calcium palladium nitride Ca5Pd2N6 (I4/mmm) by PBE => ΔHf -0.48 eV per atom